Calculated properties

Al₂In₂Sc₄ON₇ in #160, far configuration | r²SCAN | calculated largest spacing between adjacent energy levels near the Fermi level: 1.444 eV | calculated gap between the highest occupied and lowest unoccupied levels: 0.000 eV
ordered Cd₀.₃₇₅Hg₀.₅Zn₀.₁₂₅S in #6, Ag-on-Cd substitution (AgCd) (site 3 of 3), 1 of 6 replaced | GGA-PBEsol (remark: doubtful) | net spin magnetisation per cell: 0.247 Bohr magnetons | maximum local spin moment: 0.032 Bohr magnetons
Pd₂CoFe in #139, neutral Fe vacancy (VFe), calculated in a cell of 32 atoms | r²SCAN | avg. 1NN radial relaxation around the defect (+ outward, − inward): -0.001 Å | largest host-atom relaxation distance: 0.093 Å
(101)-oriented Ta₂La₃N₆ surface in #139, 4.0 Å thin film | GGA-PBEsol | surface energy per unit area: 1.33 J/m^2
ZrAu2Ga in Fm-3m, (110) surface, 11.6 Å film | GGA-PBEsol | electron work function: 4.68 eV
(001)-oriented CuZrGe surface in #62, 7.3 Å thin film | r²SCAN | surface energy per unit area: 2.14 J/m^2
ZnCoRhTi in #216, neutral Co-on-Zn antisite defect (CoZn), calculated in a cell of 32 atoms | optB86b-vdW | DOS within ~0.4 eV of E_F: 0.467 states/eV per atom | spin polarization near the Fermi level: -22.31 % | net spin magnetisation per cell: 2.575 Bohr magnetons | maximum local spin moment: 1.659 Bohr magnetons
Cs2Sn2O3 in R-3m, Ba substituting for Cs (site 2 of 2), 6.25% Ba | r²SCAN | a-axis lattice constant: 6.209 Å | c-axis lattice parameter: 16.16 Å | avg. dopant–NN distance (6 neighbors): 2.907 Å | atomic volume change ΔΩ/Ω_0: -2.146 %